With r2SCAN meta-GGA, we obtain for Sr3In3SnGe2H3 [R3] a m_h* (harmonic average over directions) of 0.130 m0, a Hill-averaged shear modulus G_H of 31.40 GPa, a Young's modulus E in the Hill approximation of 76.00 GPa, a ΔE_mix vs. P3m1 SrInGeH and P3m1 SrInSnH of 2.696 meV atom⁻¹, a polycrystalline Poisson's ratio ν (Hill average) of 0.210 and a speed of sound (longitudinal, polycrystalline) of 4.025 km s⁻¹. With r2SCAN meta-GGA, we obtain for monoclinic Zr4Pd3PtSnGeSi2 [Cm, monoclinic] a m_h* (harmonic average over directions) of 0.527 m0 and a ΔE_mix vs. Pm Zr4Pt4SnGeSi2 and Pm Zr4Pd4SnGeSi2 of 0.790 meV atom⁻¹. Calculations on trigonal LiAg3Lu4Te8 [P-3m1, trigonal] with r2SCAN meta-GGA yield a m_h* (harmonic average over directions) of 0.247 m0 and a ΔE_mix vs. P-3m1 LiLuTe2 and P-3m1 AgLuTe2 of 1.214 meV atom⁻¹. Calculations on RaPo [Fm-3m] with GGA-PBEsol yield a m_h* (harmonic average over directions) of 0.268 m0, a Hill-averaged shear modulus G_H of 14.41 GPa, a Young's modulus E in the Hill approximation of 36.74 GPa, a C11 of 66.82 GPa and a C12 of 7.36 GPa. With mTASK, we obtain for BeTl2GeTe4 [I-42m] a m_h* (harmonic average over directions) of 0.711 m0. Calculations on orthorhombic ordered InSe0.5S0.5 [Pmn2_1, orthorhombic] with r²SCAN+D4 (remark: doubtful: it relaxed to a cell whose proportions differ from the given one's by over 8%) yield a m_h* (harmonic average over directions) of 0.434 m0. Calculations on tetragonal Bi6O8ICl [I4/mmm, tetragonal] with GGA-PBEsol yield a m_h* (harmonic average over directions) of 4.263 m0 and a ΔE_mix vs. P4/mmm Bi3O4I and P4/mmm Bi3O4Cl of 7.387 meV atom⁻¹. With DFT-LDA, we obtain for a two-dimensional structure of monoclinic ordered WSe1.5Te0.5 [P2/m, monoclinic] (2-layer slab) a m_h* (harmonic average over directions) of 0.972 m0. With TM, we obtain for triclinic Cd4MgZnS6 [P1, triclinic] a m_h* (harmonic average over directions) of 0.400 m0. With r²SCAN+D3(BJ), we obtain for orthorhombic dialuminum trisulfide [Cmc2_1, orthorhombic] a m_h* (harmonic average over directions) of 1.048 m0, a Hill-averaged shear modulus G_H of 26.28 GPa, a Young's modulus E in the Hill approximation of 66.14 GPa and a polycrystalline Poisson's ratio ν (Hill average) of 0.259. Calculations on CsRb2Mg12As9 [Cmmm] with r2SCAN meta-GGA yield a m_h* (harmonic average over directions) of 0.820 m0 and a ΔE_mix vs. P4/mmm CsMg4As3 and P4/mmm RbMg4As3 of 0.906 meV atom⁻¹. With r²SCAN+D3(BJ), we obtain for tetragonal Ag4BiSb3O4S4 [I4mm, tetragonal] a m_h* (harmonic average over directions) of 0.407 m0. With vdW-DF-cx, we obtain for monoclinic Ba3CaPd2O6 [C2, monoclinic] (remark: doubtful) a m_h* (harmonic average over directions) of 2.013 m0. With r2SCAN meta-GGA, we obtain for tetragonal MgAg2GeSe4 [I-4, tetragonal] a m_h* (harmonic average over directions) of 0.379 m0, a Hill-averaged shear modulus G_H of 14.04 GPa, a Young's modulus E in the Hill approximation of 38.63 GPa, a C11 of 64.66 GPa and a C12 of 45.50 GPa. Calculations on tetragonal CsKSr2Bi2 [P4mm, tetragonal] with r2SCAN meta-GGA yield a m_h* (harmonic average over directions) of 0.754 m0. With DFT-LDA, we obtain for a two-dimensional structure of monoclinic gallium monosulfide [C2/m, monoclinic] (3-layer slab) a m_h* (harmonic average over directions) of 1.574 m0.